DFT results

## Ag4Cl5Na in I4/mmm, #139
vdW-DF-cx results
orientationally averaged effective hole mass (harmonic average): 0.798 m_0

## AgAuCl4 in C2/c, sheet, 1 layer
optB88-vdW results
remark: doubtful
orientationally averaged effective hole mass (harmonic average): 2.683 m_0

## ordered AlTeCl0.5I0.5 in P1, #1
r2SCAN+D3(BJ) results
orientationally averaged effective hole mass (harmonic average): 0.643 m_0

## ordered Cs0.5Li0.5CuBr2 in I222, #23
EV93 results
orientationally averaged effective hole mass (harmonic average): 2.119 m_0

## BiSbSeTe2 in R-3m, #166, nanosheet, 1 ML
r2SCAN+D4 results
orientationally averaged effective hole mass (harmonic average): 0.302 m_0

## Ba2O5PbSr in P-42m, #111
MS1 results
remark: doubtful
orientationally averaged effective hole mass (harmonic average): 1.301 m_0

## F8Ge2Zr in C2/m, #12
r2SCAN+rVV10 results
orientationally averaged effective hole mass (harmonic average): 1.571 m_0

## YHBrI in P63mc
optB88-vdW results
orientationally averaged effective hole mass (harmonic average): 1.001 m_0

## SrH2S2 in P-3m1, sheet, 2 layers
r2SCAN+D3(BJ) results
orientationally averaged effective hole mass (harmonic average): 0.853 m_0

## ordered Si0.5Ge0.5S2 in I4_1/a, #88
MS2 results
orientationally averaged effective hole mass (harmonic average): 0.981 m_0

## I6In2RbY in R3, #146
r2SCAN results
orientationally averaged effective hole mass (harmonic average): 0.795 m_0
Voigt–Reuss–Hill shear modulus: 1.81 GPa
VRH-averaged elastic modulus E: 5.14 GPa
elastic stiffness c11: 14.63 GPa
elastic stiffness c12: 12.68 GPa
elastic stiffness c13: 9.31 GPa

## LiNaPb2S3 in Cm, #8
r2SCAN results
orientationally averaged effective hole mass (harmonic average): 1.375 m_0
Voigt–Reuss–Hill shear modulus: 15.31 GPa
VRH-averaged elastic modulus E: 37.86 GPa
polycrystalline Poisson's ratio ν (Hill average): 0.236
isotropic aggregate V_P: 3.005 km s⁻¹
transverse elastic wave velocity in the polycrystal: 1.765 km s⁻¹